HfZrSnSe6, Bi replacing Zr (BiZr) in a sheet, 1 in 4 by PBEsol -> electron work function 5.92 eV
Au5Zn2(001) [C2/c], 11.0 Å film by HSE12 -> electron work function 4.68 eV
NbCr(110) [Pm-3m], 4.3 Å film by r2SCAN -> electron work function 4.43 eV
Ti2VGe6(001) [C222], 13.4 Å film by PBEsol -> electron work function 3.97 eV